| crystal | space group | system | functional | remark | result |
|---|---|---|---|---|---|
| Ta4Ru | I4/m | (100) surface, 3.6 Å film | mBEEF | - | N(E) within ~0.2 eV of E_F 0.970 states/eV per atom |
| NaBrF2 | P63/mmc | substitutional chlorine on the bromine site, site fraction 1/8 | r²SCAN | - | substitution energy 0.37 eV |
| Al2S2Se | C2/m | sheet, 1 layer | r2SCAN+D3(BJ) | - | m_e* 0.74 m_0 |
| Sc4Zn3Al | R-3m | (11-20) surface, 9.4 Å film | HSE | doubtful: it includes the strain energy of another functional's geometry | surface energy σ 1.47 J m⁻² |
| BaS3 | Aea2 | (010) surface, 8.6 Å film | HSE | - | electron affinity (EA) 2.80 eV |
| Pt4Rh5CuRu10 | Cm | middle dopant pair | PET-OMat-S (machine-learned potential) | - | pair binding energy (negative = bound) 0.013 eV |
| In4PdPt2 | R-3m | (10-11) slab, 7.2 Å slab | GGA-PBEsol | - | surface energy σ 0.86 J m⁻² |
| PtNaRbF6 | P312 | - | GW (G0W0 from r2SCAN) | - | theoretical maximum gap around the Fermi energy 7.533 eV; theoretical highest occupied to lowest unoccupied eigenvalue gap 7.533 eV |
| PdIrTa10 | P-1 | - | PBEsol+DMFT | - | largest long-lived d-shell local moment in the paramagnetic state 0.031 Bohr magnetons; maximum short-time (τ = 0) d-shell moment 0.870 Bohr magnetons; m*/m_band 1.003 |
| CoFe2 | P-3m1 | (10-10) slab, 10.3 Å slab | r2SCAN+rVV10 | - | work function φ 4.42 eV |
| Cu5Ni | P-3m1 | (10-10) slab, 6.5 Å slab | GGA-PBEsol | - | magnetic moment 0.05 Bohr magnetons per atom |
| Pt9Sc2Y | P4/mmm | substitutional manganese on the scandium site, site fraction 1/4 | GGA-PBEsol | - | N(E) within ~0.4 eV of E_F 0.692 states/eV per atom; spin polarisation of the electronic states near the Fermi level 10.55 %; net μ_spin per cell 4.134 Bohr magnetons; maximum site-projected spin moment 3.862 Bohr magnetons |